Crystal & Case & Method & d(Ir–Cl) for the bond broken by the reaction [Å] & MBO(Ir–Cl) for the bond broken during the reaction & d(H–O) for the bond broken by the reaction [Å] & MBO(H–O) for the bond broken during the reaction & Distance between the Ir and O atoms that become bonded in the reaction [Å] & Mayer bond order of the Ir–O bond formed in the reaction \\
\hline
the reactant complex of the gas-phase protolysis IrCl(CO)3 + H2O2 → Ir(OOH)(CO)3 + HCl & singlet & ωB97X-D3(BJ) & 2.34 & 0.68 & 0.98 & 0.93 & 3.55 & 0.03 \\